Relaxed structures from a DFT study of the gas-phase silylation SiBr4 + SiH2Cl2 → SiHCl2SiBr3 + HBr

They can include metastable forms and fragments. Learned potentials proposed many of the starting structures.

A free molecule (3 Br, 2 Cl, 1 H and 2 Si atoms, singlet), relaxed in ωB97X-D3(BJ):
8
pbc="F F F"
Cl 2.217 -0.632 1.27
Si 0.641 -1.016 0.037
H -0.061 -2.226 0.506
Cl 1.298 -1.318 -1.868
Si -0.705 0.862 0.018
Br -2.418 0.499 -1.302
Br -1.418 1.259 2.053
Br 0.447 2.573 -0.713
